Simulation summary

## 6-atom Zn cluster supported on α-cristobalite SiO<sub>2</sub>(101) with a single-silanol density of 4.9 nm⁻², unreacted with the surface
DFT (PBEsol) results
remark: the same calculation in r2SCAN+rVV10 missed its lab check; the flat form isn't level
total energy difference, heaped or upright configuration minus flat-lying configuration: -0.29 eV

## SiO2 on Si0.75Ge0.25(110) strained to Si, Si atom (bonded to 1 F at 1.61 Å, 2 Si at 2.34 to 2.35 Å and 1 Ge at 2.35 Å; bonded to the added F; 0.9 Å into the Si0.75Ge0.25 from the interface) at a Si dangling bond (backed by two Si and one Ge) with added F (charge 0; 0.3 Å into the Si0.75Ge0.25 from the interface) in a stack
HSE06 ΔSCF results
remark: atoms' shifts narrowly missed their lab check; one small model of the interface; the frozen core made Si's shifts 12% too large in test molecules
change in the same atom's Si 2p binding energy on introducing the defect: 1.03 eV

## pristine (001) facet of C54-type TiSi<sub>2</sub>, surface Ti atom (bonded to 8 Si, and to N of the adsorbate; 0.2 Å above the adsorbate-free surface's top heavy atom; one of 2 alike) beside intact adsorbed ZrCp(NMe2)3, coverage 0.64 per nm²
r2SCAN+rVV10 results
remark: the thin slab distorts; the surface is metastable, as it has a lower form; at best metastable, as a reacted form is lower
Ti-Si bond length (min): 2.63 Å
longest Ti–Si bond: 2.96 Å
Ti–N(ads) bond length: 2.22 Å

## fluorine-doped 2H-WSe<sub>2</sub> (P63/mmc) at a doping level of 3.2×10²⁰ atoms/cm³ (1% Se-site substitution), bulk layered crystal, periodic array of neutral dopants, at the undoped r2SCAN+rVV10 lattice, site symmetry m, no spin-orbit coupling
TASK on r2SCAN+rVV10 geometries results
remark: not checked against measurements; another form is close in energy, and other methods may prefer it
mag. moment/dopant: 1 μ_B
local magnetic moment of F: 0.04 μ_B
magnetic moment on the atoms neighboring F: 0.89 μ_B

## amorphous HfO2 on amorphous InGaZnO4, O atom (bonded to 2 Zn at 1.87 to 1.92 Å and 1 In at 2.03 Å; 2.5 Å from the defect's centre; 0.4 Å into the amorphous InGaZnO4 from the interface) at an O vacancy (charge +2; 2.4 Å into the amorphous InGaZnO4 from the interface) in a stack
PBEsol ΔSCF on HSE06 geometries results
remark: atoms' shifts narrowly missed their lab check; one small model of the interface; includes a wider rearrangement of the stack; atoms move off their sites
core-level shift (CLS) of O 1s from its mean binding energy inside the pristine (defect-free) amorphous InGaZnO<sub>4</sub>: -0.07 eV
initial-state part of ΔE<sub>B</sub>(O 1s) w.r.t. the mean E<sub>B</sub> of interior sites in amorphous InGaZnO<sub>4</sub> with the defect absent: -0.05 eV
total minus initial-state O 1s BE shift, both measured from the mean line inside the amorphous InGaZnO<sub>4</sub> with the defect absent: -0.02 eV

## amorphous In-Ga-O with In:Ga = 1:5, In atom (neighbours O at 2.08, 2.12, 2.13, 2.17, 2.23 and 2.35 Å; nearest metal Ga at 2.90 Å; 2.51 Å from the defect) at interstitial H (charge +1; as a hydroxyl; nearest metals Ga at 2.4 Å, Ga at 2.5 Å, In at 2.5 Å, Ga at 2.7 Å and Ga at 3.3 Å)
HSE06 on r2SCAN geometries results
remark: such values missed their lab check, which had only other elements; a learned potential made the glass
nuclear quadrupole interaction constant C_Q(¹¹⁵In): 204 MHz
EFG tensor asymmetry: 0.31

## wurtzite GaN, P-B pair (P<sub>N</sub>–B<sub>Ga</sub>), charge 0, Cs symmetry, local vibrational mode: the 2nd highest of 7
DFT (r2SCAN) results
remark: may lie within the host's longitudinal optical band
change in harmonic wavenumber when the defect's boron-11 atom is replaced by boron-10: 13.1 cm-1
change in harmonic vibrational frequency upon ¹⁵N labeling of one ¹⁴N located 1.65 Å from the B of the defect: -3.9 cm-1

## m-HfO<sub>2</sub>, Si-La pair (Si<sub>Hf</sub>–La<sub>Hf</sub>), charge 0, spin 1/2, about C1 symmetry, nucleus: Hf with 7 O at 2.01 to 2.33 Å, 2.11 Å from the atom with the most spin
hybrid DFT (HSE06) results
remark: a lower, rearranged state exists; the isotropic part lacks core polarization
Hf-177 isotropic HFCC: -11.6 MHz
¹⁷⁷Hf anisotropic hyperfine parameter b (A∥ = a + 2b): 0.57 MHz

## the gas-phase ligand exchange YCl3 + SiH2I2 → YCl2I + SiH2ClI
PW6B95-D3(BJ)//ωB97X-D3(BJ) results
remark: not checked against measurements
Δ<sub>r</sub>H(298 K): -4.8 kJ mol⁻¹

## bilayer with SnS<sub>2</sub> below and ZrSSe above, AbC AcB stacking, ZrSSe layered Se-Zr-S from the bottom, sites lettered from the bottom, anions in capitals, strained to a common lattice
HSE06 on r2SCAN+rVV10 geometries results
remark: not checked against measurements
calculated bandgap energy: 1.25 eV

## H-terminated Si<sub>0.5</sub>Ge<sub>0.5</sub>(100)-(2×1) (one H per dimer atom), surface Si atom (bonded to 3 Ge, and to W of the adsorbate; 0.1 Å below the adsorbate-free surface's top heavy atom) beside the adsorbed product of the step Si-H* + WF6 → Si-WF5* + HF, coverage 0.82 per nm²
r2SCAN+rVV10 results
remark: one random arrangement of the alloy; the product may have lower forms
Si-Ge bond length (min): 2.38 Å
longest Si–Ge bond: 2.44 Å
Si–W(ads) bond length: 2.55 Å

## Ta<sub>2</sub>N [P-3m1, no. 164], freestanding 1.24-nm-thick (10-10)-oriented thin film, 14 atomic layers, both faces Ta-terminated and cut 0.89 Å above the next Ta layer
PBEsol on rescaled r2SCAN geometries results
remark: this method missed its lab check on elements' work functions
electron work function: 4.30 eV

## Al(dmap)(CH3)2 adsorbed on Al-terminated Ni2Al3(10-11), dmap: 1-dimethylamino-2-propoxide
optB88-vdW//rev-vdW-DF2 results
remark: the same calculation in rev-vdW-DF2 missed its lab check
E<sub>ads</sub> (negative if bound): -1.69 eV
ΔE<sub>form</sub>, energy zero set by solid Al and CH<sub>4</sub>, H<sub>2</sub>O, NH<sub>3</sub> and H<sub>2</sub> gases: 2.22 eV

## amorphous SiO<sub>2</sub> capacitor with TiN(001) electrodes and 1.7 excess O atoms per nm², O atom (bonded to 1 Si at 1.62 Å, 1 Al at 1.82 Å and 1 Ti at 2.23 Å; bonded to the added Al; 2.2 Å into the amorphous SiO2 from the electrode's outer plane) at Al on N's site (2.0 Å into the amorphous SiO2 from the electrode's outer plane) in a stack
DFT (r2SCAN) results
remark: one small model of the interface; atoms move off their sites
ground-state atoms-in-molecules (AIM) charge on O: -1.69 e
increase in electron population on the core-hole atom from states within about 1 eV of the Fermi energy: 0.00

## a-InGaZnO (In:Ga:Zn = 1:3:6), O atom (bonded to 1 In and 3 Zn; 2.70 Å from the defect) at an O vacancy holding one H (charge +1; as H on metal; the missing O was bonded to 3 In and 1 Zn; nearest metals In at 2.2 Å, In at 2.5 Å, Zn at 2.5 Å, In at 2.5 Å and In at 3.0 Å)
LAK on r2SCAN geometries results
remark: such values missed their lab check; a learned potential made the glass
¹⁷O C_Q: -2.21 MHz

## Nb migration along the fcc Rh Σ11 (113)[1-10] symmetric tilt GB
RPBE results
remark: the same calculation in r2SCAN missed its lab check
migration energy of the Nb–vacancy pair on Rh sites along [1-10]: 0.84 eV
migration energy of the Nb–vacancy pair on Rh sites along [33-2]: 1.73 eV